Simulation summary

Co4Ga3Al(110) surface (space group No. 123), d_slab = 4.0 Å by DFT-PBEsol => magnetic moment per atom 0.3 μ_B/atom